First-principles data

rev-vdW-DF2 predicts that CH3CH2I(ads) → C2H5(ads) + I(ads) on Ru(0001) with 1.3 nm⁻² of preadsorbed hexafluoroacetylacetonate (1.59 nm² cell, hfac: hexafluoroacetylacetonate) (remark: this method missed its lab check on clean surfaces' barriers; further bonds break past the saddle) has an activation energy from the adsorbed reactant of 0.24 eV and an activation energy of the reverse reaction from the separately adsorbed products of 1.76 eV.

RPBE//rev-vdW-DF2 gives the decomposition of surface-bound SiH3CH3 to surface-bound CH3 and SiH3 on silicon-terminated Mo5Si3(110) (remark: it probably has a faster way to split) an activation energy from the adsorbed reactant of 1.95 eV and an E_TS relative to the gas-phase reactant of 1.45 eV.

optB88-vdW//rev-vdW-DF2 predicts that the reaction HfCpNCl2* → HfNCl2* + (Cp)* on Hf/N-terminated HfN(100) (remark: the same calculation in rev-vdW-DF2 missed its lab check; the saddle is mainly another motion than the bond's breaking) has an activation energy from the adsorbed reactant of 1.74 eV.

optB88-vdW//rev-vdW-DF2 predicts that the reaction Ta(N(CH3)2)5(NH3)* → Ta(HN(CH3)2)(N(CH3)2)4(NH2)* on N-terminated ε-TaN(10-11) (remark: the same calculation in rev-vdW-DF2 missed its lab check; further bonds break past the saddle) has an activation energy from the adsorbed reactant of 0.47 eV.